{"compound": "α-cristobalite SiO₂(101) with a single-silanol density of 4.9 nm⁻²", "system": "band of the O-H stretch of hydrogen-bonded OH bonded to Ru and Si (one mode per cell) at the reacting site after the step O-Ru(C5H5)(CO)2* + H2O → O-Ru(OH)(CO)2* + CpH (earlier: RuCpEt(CO)2 binds at O-H and loses Et as C2H6), 1.6 nm² surface cell", "method": "PBEsol", "remark": "not checked against measurements; the product may have lower forms", "out-of-plane IR intensity per cell [km/mol]": 74}